DFT results

V_O in a-In-Ga-Zn-O (In:Ga:Zn = 2:1:3) (Δμ = 0 relative to ½O2, E_F = CBM, sample 7 with 162 atoms) was studied in HISS (remark: a learned potential made the glass; not checked against measurements), where its lowest formation energy plus long-range migration barrier (charge +2) equals 4.87 eV.

the aqueous-phase reaction between Si(NH2)3(OSiF3) and H2O forming Si(OH)(NH2)3 and SiF3(OH) (solutes in molecular (undissociated) form, 1 M in pure water, implicit solvation only) was studied in ωB97M-V/C-PCM//B3LYP-D4 (remark: checked against only a few measurements), where its Gibbs energy of reaction at 25 °C equals 10.2 kJ/mol.

Within harmonic transition-state theory on r2SCAN+rVV10//rev-vdW-DF2, dissociation of adsorbed SiHCl into SiCl* and H* on Si-terminated TaSi2(10-12) (remark: the same calculation in rev-vdW-DF2 missed its lab check on barriers) is found to have a log10 of the forward rate constant in s⁻¹ (200 °C) of 13.0, a log10 of the forward rate constant in s⁻¹ (300 °C) of 13.1, a log10 of the forward rate constant in s⁻¹ (400 °C) of 13.1 and a log10 of the backward rate constant in s⁻¹ (300 °C, per site at unit coverages) of 10.0.

Within RPBE//r2SCAN+rVV10, the ligand transfer F* + SiCl2(CH3)2 → Cl* + SiFCl(CH3)2, which hands Cl to a top Al atom (originally bonded to 2 O and 2 F) on F-terminated α-Al2O3(0001) (10.2 F/nm²) (1.37 nm² surface cell) (remark: r2SCAN+rVV10 missed its lab check on barriers; the starting site has a lower form) is found to have an activation barrier (from the adsorbed state) of 0.59 eV, a transition-state energy (relative to the separated reactants) of 0.81 eV, a reverse barrier (from the adsorbed products) of 0.31 eV and an overall barrier (largest rise from any state to a later one, desorption included) of 0.81 eV.